Calculated properties

Calculations on AlB₃N₂AsP [Cm] with r²SCAN (remark: doubtful: the cell and its end members may not have kept one structure) yield a mixing energy relative to AlB₃N₂P₂ and AlB₃N₂As₂ in the Imm2 structure of 4.383 meV per atom.

Calculations on a neutral missing O atom (next to 2 Hf) in ordered BaHf₀.₅Zr₀.₅O₃ [P4/mmm] (supercell of 30 atoms) with WC yield a computed widest DOS gap near the Fermi level E_F of 2.669 eV and a computed HOMO-LUMO gap of 0.029 eV.

Calculations on a (101̄0)-oriented surface of NiAs-type nickel antimonide (slab thickness = 10.3 Å) with LDA yield a surface energy of 1.27 J/m2.

With MACE-MPA-0 (machine-learned potential), we obtain for a (100)-oriented surface of RuIrCo [Imm2] (slab thickness = 4.0 Å) a surface energy of 2.66 J/m2.

With PBE, we obtain for Si incorporated on the N sublattice (next to 1 Ga) in ordered Sr₃Al₀.₅Ga₀.₅N₃ [P6̄] (site fraction 1/12) a net spin magnetic moment per cell of 1 μ_B and a maximum atom-resolved spin moment of 0.183 μ_B.

With PBEsol, we obtain for a nanosheet of Hf₂PSeSCl (remark: doubtful) an electron affinity (EA) of 5.12 eV.

Calculations on a neutral In-on-P antisite (site 3 of 5) in ordered In₀.₂Ga₀.₆Al₀.₂P [R3m] (40-atom supercell, referenced to the pure elements) with r2SCAN+D3(BJ)-ATM (remark: doubtful: it includes the strain energy of another functional's geometry) yield a formation enthalpy of 3.72 eV.

With SevenNet-0 (machine-learned potential), we obtain for Li₂GaPTe [P4/mmm] a C44 of 10.59 GPa and a Poisson's ratio ν_H in the Hill approximation of 0.312.

Calculations on Nb incorporated on the Zr sublattice in ordered Hf₀.₅Zr₀.₅ [P6̄m2] (doped at 1 in 18, biaxially strained by -3% in the (0001) plane) with LAK yield a density of states within about 0.4 eV of the Fermi energy of 0.866 states/eV per atom.

Calculations on Sb incorporated on the Mo sublattice in ordered W₀.₅Mo₀.₅S₂ [P3̄m1] (site fraction 1/8) with PBE+D3(BJ) yield a ΔE_sub of 5.63 eV.

Calculations on TaSiC2 [P3m1] with PBEsol yield a ΔE_f of 0.10 eV/atom.

Calculations on a (100)-oriented surface of ScIrSi₃ [I4mm] (slab thickness = 6.1 Å) with PW91 yield a work function of 4.46 eV.